methylated amorphous SiO2 with 2.8 Si-CH3/nm² and 1.4 OH/nm² (model of SiOCH), reaction Ru(acac)2(CO)2 → Ru(acac)2(CO)* + CO (Ru(acac)2(CO)2 = bis(acetylacetonato)dicarbonylruthenium) at a full inhibitor layer of acetic acid (bound by AcOH + OH* → C2H3O2* + H2O; 0.7 per nm²), 1.45 nm² cell, gas at 10 Pa | transition-state theory on ωB97M-V//r2SCAN+rVV10 (remark: not checked against measurements; crowded by its periodic images; one patch of a glass that a learned potential made; the slab may have a lower form; with estimated vibrations) | log10 of the rate constant of the reaction from the adsorbed state in s⁻¹ (250 °C): -4.7
amorphous HfO2 with 6.7 OH per nm², reaction acetone → acetone* (bound by its C and its O), 1.19 nm² cell, gas at 10 Pa | transition-state theory on HSE06-D3(BJ)//r2SCAN+rVV10 (remark: r2SCAN+rVV10 missed its lab check on sticking probabilities; one patch of a glass that a learned potential made; with estimated vibrations) | log10 of the rate constant of the reaction from the adsorbed state in s⁻¹ (250 °C): 6.1
clean tungsten (110) surface, reaction MoO2(acac)2 → C10H13MoO6* + H* (by C-H scission; MoO2(acac)2 = bis(acetylacetonato)dioxomolybdenum) at a full inhibitor layer of acetylacetone (enol) (bound by Hacac → C5H7O2* + ½ H2; 2.7 per nm²), 1.48 nm² cell, gas at 10 Pa | transition-state theory on optB88-vdW//r2SCAN+rVV10 (remark: not checked against measurements; with estimated vibrations) | log10 of the rate constant of the reaction from the adsorbed state in s⁻¹ (250 °C): -3.9
bare TiN(100), reaction MoCl5 → MoCl4* + Cl* at a full inhibitor layer of p-toluidine (bound by toluidine → C7H8N* + ½ H2; 5.6 per nm²), less one molecule per cell,, 1.78 nm² cell, gas at 10 Pa | transition-state theory on optB88-vdW//r2SCAN+rVV10 (remark: not checked against measurements; each molecule is taken to wait as the bound ion; from a constrained structure, not a true saddle; the adsorbed precursor is ionized, so this holds only at about one per cell; the top may be a constrained point on the way into the layer; with estimated vibrations) | log10 of the rate constant of the reaction from the adsorbed state in s⁻¹ (400 °C): -7.2
bare Cu(111), reaction Ru(PhEt)(Et-chd) → Ru(PhEt)* + Et-chd* (Ru(PhEt)(Et-chd) = (1-ethyl-1,4-cyclohexadiene)(ethylbenzene)ruthenium) at a full inhibitor layer of butanethiol (bound by BuSH → C4H9S* + ½ H2; 6.1 per nm²), less one molecule per cell,, 1.48 nm² cell, gas at 10 Pa | transition-state theory on optB88-vdW//r2SCAN+rVV10 (remark: not checked against measurements; a surface atom is drawn up, over an unknown barrier; from a constrained structure, not a true saddle; its electronic state is in doubt; the inhibitors move aside, over an unknown barrier; with estimated vibrations) | log10 of the rate constant of the reaction from the adsorbed state in s⁻¹ (250 °C): -19.5
amorphous Al2O3 surface with an OH density of 7.2 nm⁻², reaction [C6H5N]H* + InCp → [C6H5N]In* + CpH (InCp = (cyclopentadienyl)indium) at a full inhibitor layer of aniline (bound by aniline + OH* → C6H6N* + H2O; 4.5 per nm²), less one molecule per cell,, 1.11 nm² cell, gas at 10 Pa | transition-state theory on HSE06-D3(BJ)//r2SCAN+rVV10 (remark: not checked against measurements; one patch of a glass that a learned potential made; the slab has a lower form; with estimated vibrations) | log10 of the rate constant of the reaction from the adsorbed state in s⁻¹ (250 °C): -0.8
ruthenium (0001) surface with an ordered (2×2) oxygen adlayer in hcp hollows at 1/4 monolayer coverage, reaction [C4H9S]* + Ru(EtCp)2 → EtCp* + [C4H9S]Ru(EtCp) (Ru(EtCp)2 = bis(ethylcyclopentadienyl)ruthenium) at a full inhibitor layer of butanethiol (bound by BuSH → C4H9S* + ½ H2; 5.7 per nm²), less one molecule per cell,, 1.76 nm² cell, gas at 10 Pa | transition-state theory on optB88-vdW//r2SCAN+rVV10 (remark: not checked against measurements; an inhibitor lifts off the surface, over an unknown barrier; from a constrained structure, not a true saddle; the reference layer relaxed to a lower form; with estimated vibrations) | log10 of the rate constant of the reaction from the adsorbed state in s⁻¹ (250 °C): -33.2
Co native oxide surface model: wurtzite CoO(0001), 5.7 OH/nm², all bridging, reaction O-[C3H9Si]* + Ru(EtCp)2 → O-Ru(EtCp)* + [C3H9Si]EtCp (Ru(EtCp)2 = bis(ethylcyclopentadienyl)ruthenium) at a full inhibitor layer of (dimethylamino)trimethylsilane (bound by SiMe3(NMe2) + H* → SiC3H9* + C2H7N; 2.8 per nm²), 1.40 nm² cell, gas at 10 Pa | transition-state theory on optB88-vdW//r2SCAN+rVV10 (remark: not checked against measurements; from a constrained structure, not a true saddle; this method nearly closes the oxide's gap; with estimated vibrations) | log10 of the rate constant of the reaction from the adsorbed state in s⁻¹ (250 °C): -46.4
amorphous Si3N4 with surface densities of 4.3 NH2 and 4.3 NH per nm², reaction [C9H21NO3Si]H* + Ru(EtCp)2 → [C9H21NO3Si]Ru(EtCp)* + EtCpH (Ru(EtCp)2 = bis(ethylcyclopentadienyl)ruthenium) at a full inhibitor layer of (3-aminopropyl)triethoxysilane (bound by APTES → SiC9H22NO3* + H*; 1.7 per nm²), less one molecule per cell,, 1.16 nm² cell, gas at 10 Pa | transition-state theory on optB88-vdW//r2SCAN+rVV10 (remark: not checked against measurements; its edge-sharing tetrahedra may be unusually reactive; one patch of a glass that a learned potential made; the slab has a lower form; with estimated vibrations) | log10 of the rate constant of the reaction from the adsorbed state in s⁻¹ (250 °C): -16.9
bare Mo(110), reaction Ru(cymene)(chd) → Ru(cymene)* + chd* (Ru(cymene)(chd) = (1,3-cyclohexadiene)(p-cymene)ruthenium), 1.12 nm² cell, gas at 10 Pa | transition-state theory on optB88-vdW//r2SCAN+rVV10 (remark: r2SCAN+rVV10 missed its lab check on sticking probabilities; a higher saddle may lie on the way; crowded by its periodic images; the adsorbed molecule has a nearly broken bond; with estimated vibrations) | log10 of the rate constant of the reaction from the adsorbed state in s⁻¹ (250 °C): -7.3